Compound, Space group, Theory, Result
LaSiBO5 stillwellite, P3_1, r²SCAN, largest linear electro-optic coefficient 0.72 pm/V; (n³r)_max 4.27 pm/V; max. EO figure of merit n³r/εr (εr parallel to the field) 0.40 pm/V
ZnO, P3m1, r²SCAN, largest linear electro-optic coefficient 4.19 pm/V; (n³r)_max 39.3 pm/V; max. EO figure of merit n³r/εr (εr parallel to the field) 4.14 pm/V
BaMo2O5(SeO3)2, Cmc2_1, r²SCAN, largest linear electro-optic coefficient 12.0 pm/V; (n³r)_max 81.8 pm/V; max. EO figure of merit n³r/εr (εr parallel to the field) 7.38 pm/V
Mg4P6N12Se, I-43m, r²SCAN, largest linear electro-optic coefficient 1.00 pm/V; (n³r)_max 7.27 pm/V; max. EO figure of merit n³r/εr (εr parallel to the field) 0.97 pm/V; refractive index n 1.937
Ag2CdSiS4, I-42m, r²SCAN, largest linear electro-optic coefficient 2.71 pm/V; (n³r)_max 38.6 pm/V; max. EO figure of merit n³r/εr (εr parallel to the field) 4.25 pm/V
LuBiO3, C2/c, r²SCAN, largest linear electro-optic coefficient 0.00 pm/V; (n³r)_max 0.00 pm/V; max. EO figure of merit n³r/εr (εr parallel to the field) 0.00 pm/V
WMoS4, P-6m2, r2SCAN and r2SCAN+rVV10, largest linear electro-optic coefficient 0.18 pm/V; (n³r)_max 9.13 pm/V; max. EO figure of merit n³r/εr (εr parallel to the field) 0.66 pm/V
CaCO3, P321, r²SCAN, largest linear electro-optic coefficient 1.47 pm/V; (n³r)_max 6.40 pm/V; max. EO figure of merit n³r/εr (εr parallel to the field) 0.72 pm/V
CeHf3O8, P1, r²SCAN, largest linear electro-optic coefficient 7.00 pm/V; (n³r)_max 86.3 pm/V; max. EO figure of merit n³r/εr (εr parallel to the field) 2.72 pm/V
Mg3Al14O24, Cm, r²SCAN, largest linear electro-optic coefficient 0.17 pm/V; (n³r)_max 0.88 pm/V; max. EO figure of merit n³r/εr (εr parallel to the field) 0.10 pm/V
RhSeF, P3m1, r2SCAN and r2SCAN+rVV10, largest linear electro-optic coefficient 7.04 pm/V; (n³r)_max 221 pm/V; max. EO figure of merit n³r/εr (εr parallel to the field) 20.0 pm/V
BeZnSi2As4, I-4, r²SCAN, largest linear electro-optic coefficient 1.76 pm/V; (n³r)_max 58.3 pm/V; max. EO figure of merit n³r/εr (εr parallel to the field) 5.03 pm/V